Simulation summary

KGeTe₃(0 0 1) (space group P-1), 13.0 Å film | DFT (LDA) | E_vac − E_VBM: 4.11 eV
Mg₂AuGaSe₄(1 0 0) (space group I-42m), 8.9 Å film | DFT-PBEsol | E_vac − E_VBM: 5.92 eV
Sb₆S₄Se₂Te₃ (space group Cm), sheet, 1 layer | rVV10 (remark: doubtful) | E_vac − E_VBM: 5.26 eV
Cs₂Sb(1 1 0) (space group Pnma), 8.8 Å film | r2SCAN+D3(BJ)-ATM | E_vac − E_VBM: 1.41 eV
Cs₂Al₂P₂S(1 1 0) (space group C2/m), 11.2 Å film | r2SCAN+rVV10+SOC | E_vac − E_VBM: 3.34 eV
BiSeBr, neutral Se vacancy in a sheet, 36-atom cell | DFT-r2SCAN (remark: doubtful) | E_vac − E_VBM: 6.05 eV
Al₅As₂Sb₃(11-20) (space group R3m), 8.4 Å film | DFT (LDA) | E_vac − E_VBM: 5.17 eV
RbSnCl3 (space group P21/m), (100) surface, 10.9 Å film | PBEsol+D3(BJ) | E_vac − E_VBM: 5.98 eV
HgZnSeTe (space group Pmn21), (010) surface, 8.7 Å film | DFT (LDA) | E_vac − E_VBM: 5.10 eV
NaMg2AlS4 (space group I-42m), (100) surface, 12.0 Å film | DFT-HSE06 | E_vac − E_VBM: 6.70 eV
CaAlSiH(11-20) (space group P3m1), 10.3 Å film | TASK | E_vac − E_VBM: 4.30 eV
ScPS4, Pb substituting for Sc in a sheet, 1 in 6 | r2SCAN+rVV10 | E_vac − E_VBM: 6.56 eV